Simulation summary

Formula; Symmetry; Functional; Result
TiMo2TaO8; P-6m2; r²SCAN+rVV10; "density of states within about 0.4 eV of the Fermi level 0.219 states/eV per atom; spin polarisation near the Fermi level -27.23 %; largest spin moment on one atom 0.471 μB"
dicesium uranium hexachloride; P3̄m1, no. 164; HSEsol; net magnetic moment 0.22 μB per atom